DFT results

1. Σ5 (210)[001] symmetric tilt CSL boundary in L1₂ Al3Sc with Al substituted by P, A = 1.12 nm² per solute: r2SCAN meta-GGA (remark: not checked against measurements) segregation energy from a substitutional site in bulk Al3Sc (negative if bound) (most stable site) -0.97 eV
2. Cl on the Al site at the coincidence interface between Al3Sc(111) and O-terminated α-quartz SiO2(0001), substitutional on Al (0.6 Å from the interface plane, one solute per 0.87 nm²), 3:4 commensurate cells, misorientation 30°, SiO2 strains 1.7% and 1.7%: r2SCAN meta-GGA (remark: not checked against measurements; an idealized interface, with no sites tried inside the SiO2; the partner has distorted; a lower structure may exist; the solute relaxes over 1 Å off that site) segregation energy from a substitutional site in bulk Al3Sc (negative if bound) -2.69 eV
3. Cl substituting for Al at the coincidence interface of Al3Sc(111) with Ta-terminated WC-type TaN(0001), one solute atom per 0.87 nm², matched at 1:4 surface cells, rotated by 0°, TaN strained by -1.6% and -1.6%: RPBE (remark: not checked against measurements; an idealized interface, with no sites tried inside the TaN) segregation energy from a substitutional site in bulk Al3Sc (negative if bound) (most stable site) -0.31 eV